LAK + defect scattering theory gives an Al-on-Sc antisite in Al2Sc in Fd-3m, #227 (remark: not checked against measurements) a residual resistivity per atomic percent in the dilute limit of 16.9 μΩ cm per at.%.